Simulation summary

tetragonal Zr2RuZn2 (No. 139) by PET-OMat-S (machine-learned potential) → shear modulus (Hill average) 33.08 GPa, Young's modulus (Hill average) 90.30 GPa, elastic constant C11 183.2 GPa, elastic constant C12 97.27 GPa, elastic constant C13 77.03 GPa, elastic constant C33 146.0 GPa
monoclinic CdZnAl3InO8 (No. 8) by GGA-PBEsol → shear modulus (Hill average) 59.94 GPa, Young's modulus (Hill average) 161.2 GPa, highest zone-centre vibration of the computed cell 757.3 cm⁻¹, energy of mixing from CdZnIn4O8 and CdZnAl4O8 in the R3m structure 52.28 meV/atom, Poisson's ratio (Hill average) 0.345, longitudinal speed of sound in a polycrystal 6.797 km/s
monoclinic Ag2ZnSiS2Se2 (No. 5) by MACE-MPA-0 (machine-learned potential) → shear modulus (Hill average) 16.15 GPa, Young's modulus (Hill average) 43.80 GPa, highest zone-centre vibration of the computed cell 448.5 cm⁻¹, Poisson's ratio (Hill average) 0.356, longitudinal speed of sound in a polycrystal 3.899 km/s, transverse speed of sound in a polycrystal 1.844 km/s
hexagonal CdSnSSe (No. 187) by GGA-PBEsol → shear modulus (Hill average) 18.74 GPa, Young's modulus (Hill average) 51.31 GPa, elastic constant C11 85.25 GPa, elastic constant C12 48.99 GPa, elastic constant C13 50.94 GPa, elastic constant C33 124.9 GPa